Formula & Symmetry & System & Method & Remark & Highest Γ-point phonon frequency [cm⁻¹] \\
\hline
CdZn$_{3}$Se$_{2}$Te$_{2}$ & Cm & +2.4% (001) biaxial strain & GGA-PBEsol & without LO-TO splitting & 201 \\
Zr$_{2}$TaRh & P4/mmm & - & PET-OMat-S (machine-learned potential) & without LO-TO splitting & 196 \\
PtAuCuZn & Pmmm & - & GGA-PBEsol & without LO-TO splitting & 208 \\
MgCdPt$_{2}$In$_{2}$ & P$\bar{4}$m2 & -2% (001) biaxial strain & PET-OMAD-S (machine-learned potential) & without LO-TO splitting & 242 \\
Nb$_{7}$Cu & P4/mmm & in the unit cell of Nb$_{7}$Au & MACE-MPA-0 (machine-learned potential) & without LO-TO splitting & 194 \\
SbSO & I4/mmm & - & LDA & without LO-TO splitting & 508 \\
NaIn$_{3}$P$_{2}$Se$_{2}$ & P$\bar{4}$m2 & - & MACE-MPA-0 (machine-learned potential) & without LO-TO splitting & 315 \\
Rh$_{3}$CoGa$_{2}$ & P$\bar{3}$m1 & - & GGA-PBEsol & without LO-TO splitting & 229 \\
NaAlAsH & P6$_{3}$mc & pressure: 3 GPa & r²SCAN & without LO-TO splitting & 1732 \\
YAu$_{2}$Al & Fm$\bar{3}$m & - & GGA-PBEsol & without LO-TO splitting & 198 \\
Al$_{4}$AsSbBi$_{2}$ & P2/m & pressure: 2 GPa & HSEsol & without LO-TO splitting & 293 \\
τ-MnAl & P4/mmm & under uniaxial strain of +1% in the [100] direction & r²SCAN & without LO-TO splitting & 326 \\
YZrB$_{4}$ & Immm & - & SevenNet-0 (machine-learned potential) & without LO-TO splitting & 675 \\
KNaTl$_{2}$Cl$_{4}$ & P2/m & in the unit cell of KNaTl$_{2}$Br$_{4}$ & GGA-PBEsol & without LO-TO splitting & 141 \\
RbLiBr2 & Immm & at 6 GPa & GGA-PBEsol & without LO-TO splitting & 470 \\
Sn$_{6}$Si$_{3}$Ge & R3m & pressure: 1.5 GPa & GGA-PBEsol & without LO-TO splitting & 366 \\
Na$_{2}$YBiSe$_{4}$ & P2/m & - & SOGGA11 & without LO-TO splitting & 207 \\
CsGaBr$_{3}$ & C2/m & - & r²SCAN & without LO-TO splitting & 311 \\
HfZr$_{3}$Pd$_{2}$ & P4mm & pressure: 4 GPa & r²SCAN & without LO-TO splitting & 235 \\
BaLaCoS$_{4}$ & I4mm & - & GGA-PBEsol & without LO-TO splitting & 423 \\
Sc$_{3}$NiAl$_{3}$Si$_{2}$ & P$\bar{6}$2m & - & GGA-PBEsol & without LO-TO splitting & 383 \\
SiCN2 & Pmn21 & +3% biaxial strain in the (001) plane, other dimensions held & r²SCAN & without LO-TO splitting & 1124 \\
Sc$_{3}$Cu$_{2}$Zn & P4/mmm & under uniaxial strain of -1% in the [110] direction & HSE & without LO-TO splitting & 234 \\
MgScCu & I4mm & - & GGA-PBEsol & without LO-TO splitting & 254 \\